First-principles data

Formula & Space group & Functional & Result \\
\hline
orthorhombic CsPaB₂O₆ & No. 31 & r2SCAN shifted to the HSE06 gap & refractive index at long wavelengths 1.68; electronic permittivity 2.81; refractive index at 589 nm 1.70; birefringence at long wavelengths 0.026; birefringence at 589 nm 0.029; Abbe number 45 \\
rhombohedral Cu₂TcI₆ & No. 148 & r2SCAN+rVV10 shifted to the HSE06 gap & refractive index at long wavelengths 2.96; electronic permittivity 8.75; refractive index at 589 nm 2.71; birefringence at long wavelengths 0.420; birefringence at 589 nm 0.475; onset of direct absorption at 1 per μm 1.25 eV \\
TlCuCoCl6 & P1 & r2SCAN+U+rVV10 shifted to the HSE06 gap & refractive index at long wavelengths 2.32; electronic permittivity 5.39; refractive index at 589 nm 2.04; birefringence at long wavelengths 0.130; birefringence at 589 nm 0.151; onset of direct absorption at 1 per μm 1.37 eV \\
KTlMgBr4 & P21/m & r2SCAN+rVV10 shifted to the HSE06 gap & refractive index at long wavelengths 1.82; electronic permittivity 3.33; refractive index at 589 nm 1.87; birefringence at long wavelengths 0.034; birefringence at 589 nm 0.037; Abbe number 26 \\